Simulation summary

| crystal | space group | system | theory | remark | result |
|---|---|---|---|---|---|
| NaAg4Sb2 | R-3m | - | PET-OMAD-S (machine-learned potential) | without LO-TO splitting | highest Γ-point phonon frequency 155 cm^-1 |
| Nb2AsP3 | Cm | - | DFT (PBE) | - | minimum distance from P to its nearest neighbors 2.336 Å; longest P–neighbour distance in the first coordination sphere 2.950 Å |
| Cd2SnSiO6 | R3 | biaxial ε∥ = -2.4%, (10-10) plane | PET-OMat-S (machine-learned potential) | - | average volume per atom 11.8 Å^3/atom |
| CuPt-type In0.5Ga0.5As | - | - | DFT (PBEsol) | - | average volume per atom 25.5 Å^3/atom |